Simulation summary

compound	functional	remark	energy of the substitutional Ta above the most stable state of Ta there [eV]	energy of the pair of substitutional Ta and a vacancy on Ru sites above the most stable state of Ta there [eV]
Ta diffusion along the (10-12)[1-210] symmetric tilt grain boundary in hcp Ru	DFT (PBEsol)	the same calculation in r2SCAN missed its lab check	0.00	1.59